First-principles data

AsP3 (R3m) was studied in rVV10, where its average DOS within approximately ±0.4 eV of the Fermi level equals 0.193 states/eV per atom.

AlPt5 (C2/m, no. 12) was studied in PBEsol, where its average DOS within approximately ±0.2 eV of the Fermi level equals 0.810 states/eV per atom, its G_H equals 76.84 GPa, its Young's modulus E in the Hill approximation equals 209.7 GPa, its isotropic Poisson ratio (VRH) equals 0.364, its polycrystalline longitudinal elastic wave velocity v_l equals 4.381 km/s and its transverse wave speed c_T in a polycrystalline solid equals 2.023 km/s.